DFT results

r2SCAN meta-GGA run on tetragonal Fe2 Ni9 Ta1 in P4/mmm, tetragonal finished: maximum sphere-projected spin moment = 3.28 μ_B
r2SCAN meta-GGA run on cubic Cu1 Mg1 Ni1 Zr1 in F-43m, cubic finished: shear modulus G = 46.9 GPa, Young's modulus (Y) = 124 GPa, Poisson's coefficient ν = 0.33, ρ_calc = 6.37 g/cc, modulus of hydrostatic compression = 119 GPa, universal anisotropy index (5G_V/GR + KV/KR − 6) = 0.15
r²SCAN+rVV10 run on La2YAs3 in P-3m1 finished: PDOS(EF) of lanthanum 5d orbitals per eV per atom of La = 0.039, PDOS(EF) of lanthanum 4f orbitals per eV per atom of La = 0.013, PDOS(EF) of yttrium 4d orbitals per eV per atom of Y = 0.032, PDOS(EF) of arsenic 4s orbitals per eV per atom of As = 0.00, PDOS(EF) of arsenic 4p orbitals per eV per atom of As = 0.049
r2SCAN meta-GGA run on orthorhombic Au1 Sn1 Yb1 in Imm2, orthorhombic finished: σ_abs/V for a small spherical nanoparticle in water at λ = 400–700 nm = 16 μm²/μm³, σ_abs/V for a small spherical nanoparticle in water at λ = 700–1350 nm = 4.6 μm²/μm³
r²SCAN+rVV10 run on CSO3ClF3 in P21/c finished: average Bader volume of C = 1.8 Å3, average Bader volume of S = 5.3 Å3, average Bader volume of Cl = 28.3 Å3, average Bader volume of O = 16.5 Å3, average Bader volume of F = 14.6 Å3
HSE06 hybrid DFT run on trigonal K1 La1 Mo2 O8 in P-3m1, trigonal finished: theoretical band gap = 5.64 eV
r2SCAN meta-GGA run on tetragonal In2 Mg1 Pt9 in P4/mmm, tetragonal finished: N(EF) = 0.77 per eV per atom
r²SCAN+U run on monoclinic Cr2P2O7 (chromium(II) diphosphate) in C2/m, monoclinic finished: shear modulus G = 45.9 GPa, Young's modulus (Y) = 119 GPa, Poisson's coefficient ν = 0.30, ρ_calc = 3.58 g/cc, modulus of hydrostatic compression = 77.2 GPa, universal anisotropy index (5G_V/GR + KV/KR − 6) = 4.6